Simulation summary

Compound; Symmetry; Method; Remark; Energy of formation [eV per atom]
orthorhombic Ni2PtAgCu4; Pmm2; optPBE-vdW; -; 0.01
trigonal Ga3BN2P2; P3m1; PBEsol; -; -0.29
Sc8Se5S; Immm; r2SCAN; -; -1.55
rhombohedral Mo3N2; R-3c; r2SCAN; -; -0.35
monoclinic Zr2CoNi; P21/m; rVV10; doubtful: it includes the strain energy of another functional's geometry; -0.42
pyrochlore lead pyrotantalate; Fd-3m; PBEsol; -; -2.33
MgLaCuGa2; I-4m2; WC; doubtful: it includes the strain energy of another functional's geometry; -0.40
tetragonal TaNi2Al2Ge; I4/mmm; LDA; doubtful: it includes the strain energy of another functional's geometry; -0.44
Y2C3N6; C2/m; PET-OMat-S (machine-learned potential); -; -0.90
monoclinic Sr2GeAs2; P21/c; PBEsol; -; -0.88
orthorhombic CdHg4STe4; Imm2; r2SCAN; -; -0.27
TiTa2NbO8; Pmm2; optB88-vdW; doubtful: it relaxed to a cell whose proportions differ from the given one's by over 8%; -2.86